Q: What does r2SCAN give for monoclinic RbKN$_2$F (space group C2/m)?
A: The mean K–neighbor distance (8 nearest neighbors) is 2.863 Å and the mean Rb–neighbor distance (8 nearest neighbors) is 2.943 Å.